DFT results

When the loss of one H atom from adsorbed Ti(NH3)I2 to the N/Ti-terminated TiN(100) surface, leaving Ti(NH2)I2* and H* is calculated with harmonic transition-state theory on RPBE//rev-vdW-DF2, the log10 of the forward rate constant in s⁻¹ (200 °C) is 5.0, the log10 of the forward rate constant in s⁻¹ (300 °C) is 6.2, the log10 of the forward rate constant in s⁻¹ (400 °C) is 7.0 and the log10 of the backward rate constant in s⁻¹ (300 °C, per site at unit coverages) is 2.9.

When the reaction Al(CH3CH(CH2)CH3)2(iPr-amd)* → Al(CH3CH(CH2)CH3)2* + iPr-amd* on Al/Ni-terminated NiAl(110) (iPr-amd: N,N'-diisopropylacetamidinate) is calculated with harmonic transition-state theory on optB88-vdW//rev-vdW-DF2 (remark: the same calculation in rev-vdW-DF2 missed its lab check on barriers; a much lower path may exist; only an estimate, as no saddle converged), the log10 of the forward rate constant in s⁻¹ (200 °C) is -5.1, the log10 of the forward rate constant in s⁻¹ (300 °C) is -2.3, the log10 of the forward rate constant in s⁻¹ (400 °C) is -0.3, the log10 of the backward rate constant in s⁻¹ (300 °C, per site at unit coverages) is -4.3 and the log10 of the reaction probability per collision from the gas (300 °C) is -9.9.

We ran harmonic transition-state theory on RPBE//rev-vdW-DF2 on the reaction WH* → W* + H* on W(110) and found that its log10 of the forward rate constant in s⁻¹ (200 °C) is 11.8, its log10 of the forward rate constant in s⁻¹ (300 °C) is 12.0, its log10 of the forward rate constant in s⁻¹ (400 °C) is 12.2 and its log10 of the backward rate constant in s⁻¹ (300 °C, per site at unit coverages) is 9.7.

When the reaction of adsorbed Ta(NH)F with adsorbed H to form adsorbed Ta(NH) and HF on the N-terminated (10-11) surface of ε-TaN is calculated with harmonic transition-state theory on rev-vdW-DF2 (remark: this method missed its lab check on barriers; a reactant or product has no intact minimum), the log10 of the forward rate constant in s⁻¹ (200 °C, per site at unit coverages) is -26.2, the log10 of the forward rate constant in s⁻¹ (300 °C, per site at unit coverages) is -19.1 and the log10 of the forward rate constant in s⁻¹ (400 °C, per site at unit coverages) is -14.2.

When the fragmentation of surface-bound SiClN(CH3)2 into surface-bound N(CH3)2 and SiCl on the Si-terminated (021) plane of C49-type TiSi2 (a shortest, b longest) is calculated with harmonic transition-state theory on r2SCAN+rVV10//rev-vdW-DF2 (remark: the same calculation in rev-vdW-DF2 missed its lab check on barriers), the log10 of the forward rate constant in s⁻¹ (200 °C) is 10.0, the log10 of the forward rate constant in s⁻¹ (300 °C) is 10.6, the log10 of the forward rate constant in s⁻¹ (400 °C) is 11.0 and the log10 of the backward rate constant in s⁻¹ (300 °C, per site at unit coverages) is 6.5.

When cyclo[C(CHCH2)CCCHCH]* + * → cyclo[C(CHCH)CCCHCH]* + H* over Ru(10-15) is calculated with harmonic transition-state theory on RPBE//rev-vdW-DF2, the log10 of the forward rate constant in s⁻¹ (200 °C) is 3.5, the log10 of the forward rate constant in s⁻¹ (300 °C) is 5.1, the log10 of the forward rate constant in s⁻¹ (400 °C) is 6.2 and the log10 of the backward rate constant in s⁻¹ (300 °C, per site at unit coverages) is 5.8.

When the formation of MoO2(NH)* and H* from MoO(NH)(OH)* on the Mo/N-terminated β-Mo2N(001) slab is calculated with harmonic transition-state theory on r2SCAN+rVV10//rev-vdW-DF2 (remark: the same calculation in rev-vdW-DF2 missed its lab check on barriers; the program warned about an electronic state), the log10 of the forward rate constant in s⁻¹ (200 °C) is 5.9, the log10 of the forward rate constant in s⁻¹ (300 °C) is 7.1, the log10 of the forward rate constant in s⁻¹ (400 °C) is 8.1 and the log10 of the backward rate constant in s⁻¹ (300 °C, per site at unit coverages) is 0.8.

We ran harmonic transition-state theory on rev-vdW-DF2 on MoI2* dissociation to MoI* + I* on O/Mo(110) with 6.2 O atoms/nm² (1.12 nm² cell) (remark: this method missed its lab check on clean surfaces' barriers; the layer rearranges into a higher form than its reference, and a lower one may exist) and found that its log10 of the forward rate constant in s⁻¹ (200 °C) is 8.0, its log10 of the forward rate constant in s⁻¹ (300 °C) is 8.8, its log10 of the forward rate constant in s⁻¹ (400 °C) is 9.4 and its log10 of the backward rate constant in s⁻¹ (300 °C, per site at unit coverages) is 12.0.

We ran harmonic transition-state theory on RPBE//rev-vdW-DF2 on the step in which adsorbed CoCl2 and adsorbed SiI3 react to give adsorbed CoCl and adsorbed SiClI3 on Co/Si-terminated CoSi(100) (remark: only an estimate, as no saddle converged; further bonds break past the saddle) and found that its log10 of the forward rate constant in s⁻¹ (200 °C, per site at unit coverages) is 6.1, its log10 of the forward rate constant in s⁻¹ (300 °C, per site at unit coverages) is 7.3 and its log10 of the forward rate constant in s⁻¹ (400 °C, per site at unit coverages) is 8.2.

When the loss of one H atom from adsorbed CH3N(CH3)CH2CH2NCH3 to the Ni/Si-terminated NiSi(111) surface, leaving CH3NCH2CHN(CH3)CH3* and H* is calculated with harmonic transition-state theory on r2SCAN+rVV10//rev-vdW-DF2 (remark: the same calculation in rev-vdW-DF2 missed its lab check on barriers), the log10 of the forward rate constant in s⁻¹ (200 °C) is 1.2, the log10 of the forward rate constant in s⁻¹ (300 °C) is 3.2, the log10 of the forward rate constant in s⁻¹ (400 °C) is 4.6 and the log10 of the backward rate constant in s⁻¹ (300 °C, per site at unit coverages) is -2.7.

We ran harmonic transition-state theory on RPBE//rev-vdW-DF2 on the dissociation of adsorbed BN into adsorbed B and N on the Ni-terminated δ-Ni2Si(100) surface (lattice parameters b < a < c) (remark: the saddle has no imaginary mode on a rigid slab; the surface itself rearranges) and found that its log10 of the forward rate constant in s⁻¹ (200 °C) is -5.6, its log10 of the forward rate constant in s⁻¹ (300 °C) is -2.4, its log10 of the forward rate constant in s⁻¹ (400 °C) is -0.2 and its log10 of the backward rate constant in s⁻¹ (300 °C, per site at unit coverages) is 8.0.

When the surface reaction TaBr5* + Si* → TaBr4* + SiBr* on the Si-terminated TaSi2(10-12) surface is calculated with harmonic transition-state theory on r2SCAN+rVV10//rev-vdW-DF2 (remark: the same calculation in rev-vdW-DF2 missed its lab check on barriers; the barrier may be far too high, as the path may not begin at the reactant's lowest pose), the log10 of the forward rate constant in s⁻¹ (200 °C, per site at unit coverages) is -0.7, the log10 of the forward rate constant in s⁻¹ (300 °C, per site at unit coverages) is 1.7, the log10 of the forward rate constant in s⁻¹ (400 °C, per site at unit coverages) is 3.3 and the log10 of the backward rate constant in s⁻¹ (300 °C, per site at unit coverages) is -6.0.

When ring-opening reaction of cyclo[CCCH2CHCCCHCH2]* to adsorbed CCHCH2CCCH2CHC over Ir(211) is calculated with harmonic transition-state theory on rev-vdW-DF2 (remark: this method missed its lab check on barriers), the log10 of the forward rate constant in s⁻¹ (200 °C) is 3.9, the log10 of the forward rate constant in s⁻¹ (300 °C) is 5.6, the log10 of the forward rate constant in s⁻¹ (400 °C) is 6.8 and the log10 of the backward rate constant in s⁻¹ (300 °C) is 3.4.

We ran harmonic transition-state theory on optB88-vdW//rev-vdW-DF2 on Al(CH3)2ClI_ads → Al(CH3)2Cl_ads + I_ads on aluminum-terminated theta-phase CuAl2(001) (remark: the same calculation in rev-vdW-DF2 missed its lab check on barriers; the saddle has no imaginary mode on a rigid slab) and found that its log10 of the forward rate constant in s⁻¹ (200 °C) is 10.4, its log10 of the forward rate constant in s⁻¹ (300 °C) is 10.6, its log10 of the forward rate constant in s⁻¹ (400 °C) is 10.7 and its log10 of the backward rate constant in s⁻¹ (300 °C, per site at unit coverages) is 9.8.

When the ALD surface step Rh(CH3CH(CH2)CH3)* → Rh* + CH3CH(CH2)CH3* on the Al/Rh-terminated RhAl(110) slab is calculated with harmonic transition-state theory on optB88-vdW//rev-vdW-DF2 (remark: the same calculation in rev-vdW-DF2 missed its lab check on barriers), the log10 of the forward rate constant in s⁻¹ (200 °C) is 4.0, the log10 of the forward rate constant in s⁻¹ (300 °C) is 5.5, the log10 of the forward rate constant in s⁻¹ (400 °C) is 6.5 and the log10 of the backward rate constant in s⁻¹ (300 °C, per site at unit coverages) is 9.3.

We ran harmonic transition-state theory on RPBE//rev-vdW-DF2 on HCOOH* → COOH* + H* on Rh(111) precovered with 9.9 CO/nm² (1.01 nm² cell) (remark: the reactant is unbound in this method, so this means little) and found that its log10 of the forward rate constant in s⁻¹ (200 °C) is -1.7, its log10 of the forward rate constant in s⁻¹ (300 °C) is 0.7 and its log10 of the forward rate constant in s⁻¹ (400 °C) is 2.4.

We ran harmonic transition-state theory on r2SCAN+rVV10//rev-vdW-DF2 on the dissociation of SiCl3F* into SiCl3* and F* on Si-terminated hexagonal MoSi2(10-11) (remark: the same calculation in rev-vdW-DF2 missed its lab check on barriers) and found that its log10 of the forward rate constant in s⁻¹ (200 °C) is 0.0, its log10 of the forward rate constant in s⁻¹ (300 °C) is 2.1, its log10 of the forward rate constant in s⁻¹ (400 °C) is 3.6, its log10 of the backward rate constant in s⁻¹ (300 °C, per site at unit coverages) is 0.5 and its log10 of the reaction probability per collision from the gas (300 °C) is -10.7.

When I loss from SiI2* to give SiI* and I* on the Si-terminated (210) facet of TiSi (axis convention b < c < a) is calculated with harmonic transition-state theory on rev-vdW-DF2 (remark: this method missed its lab check on barriers; a bond is so stretched that an adsorbate may be little more than its pieces), the log10 of the forward rate constant in s⁻¹ (200 °C) is 11.2, the log10 of the forward rate constant in s⁻¹ (300 °C) is 11.4 and the log10 of the forward rate constant in s⁻¹ (400 °C) is 11.6.

We ran harmonic transition-state theory on optB88-vdW//rev-vdW-DF2 on the bimolecular surface step from Al(CH3CH(CH2)CH3)3* + Ta(CH3)3Cl2* to Al(CH3CH(CH2)CH3)3Cl* + Ta(CH3)3Cl* on Al3Ta(110) terminated by Al atoms (remark: the same calculation in rev-vdW-DF2 missed its lab check on barriers; an adsorbed state has a lower form, perhaps behind a barrier; a lower minimum lies just before the saddle) and found that its log10 of the forward rate constant in s⁻¹ (200 °C, per site at unit coverages) is 13.0, its log10 of the forward rate constant in s⁻¹ (300 °C, per site at unit coverages) is 13.1 and its log10 of the forward rate constant in s⁻¹ (400 °C, per site at unit coverages) is 13.1.

We ran harmonic transition-state theory on RPBE//rev-vdW-DF2 on IrAl(110), Al/Ir-terminated: cyclo[CCCH2CCHCHCHCH]* → cyclo[CCCH2CCCHCHCH]* + H* and found that its log10 of the forward rate constant in s⁻¹ (200 °C) is 6.0, its log10 of the forward rate constant in s⁻¹ (300 °C) is 7.3, its log10 of the forward rate constant in s⁻¹ (400 °C) is 8.3 and its log10 of the backward rate constant in s⁻¹ (300 °C, per site at unit coverages) is 2.5.

We ran harmonic transition-state theory on r2SCAN+rVV10//rev-vdW-DF2 on the loss of one H atom from adsorbed C2H5 to the Al/Co-terminated CoAl(110) surface, leaving C2H4* and H* (remark: the same calculation in rev-vdW-DF2 missed its lab check on barriers; the slab's lower magnetic state isn't used) and found that its log10 of the forward rate constant in s⁻¹ (200 °C) is 11.6, its log10 of the forward rate constant in s⁻¹ (300 °C) is 11.7, its log10 of the forward rate constant in s⁻¹ (400 °C) is 11.8 and its log10 of the backward rate constant in s⁻¹ (300 °C, per site at unit coverages) is 4.2.

When the reaction Si2H6* + Cl* → SiH3SiH2* + HCl* on Si-terminated ZrSi2(021) (axes c < a < b) is calculated with harmonic transition-state theory on optB88-vdW//rev-vdW-DF2 (remark: the same calculation in rev-vdW-DF2 missed its lab check on barriers; a pose with a barely broken bond is lower), the log10 of the forward rate constant in s⁻¹ (200 °C, per site at unit coverages) is -3.6, the log10 of the forward rate constant in s⁻¹ (300 °C, per site at unit coverages) is -0.6 and the log10 of the forward rate constant in s⁻¹ (400 °C, per site at unit coverages) is 1.5.

We ran harmonic transition-state theory on rev-vdW-DF2 on the surface reaction CHNH_ads → CNH_ads + H_ads on single-crystal Co(0001) (remark: this method missed its lab check on barriers) and found that its log10 of the forward rate constant in s⁻¹ (200 °C) is 6.3, its log10 of the forward rate constant in s⁻¹ (300 °C) is 7.6, its log10 of the forward rate constant in s⁻¹ (400 °C) is 8.5 and its log10 of the backward rate constant in s⁻¹ (300 °C, per site at unit coverages) is 6.1.

When surface decomposition of CH3C(CH)CH2* to CH3C(CH)CH* + H* on the Si termination of Mo3Si(110) is calculated with harmonic transition-state theory on RPBE//rev-vdW-DF2, the log10 of the forward rate constant in s⁻¹ (200 °C) is 8.9, the log10 of the forward rate constant in s⁻¹ (300 °C) is 9.8, the log10 of the forward rate constant in s⁻¹ (400 °C) is 10.4 and the log10 of the backward rate constant in s⁻¹ (300 °C, per site at unit coverages) is 8.4.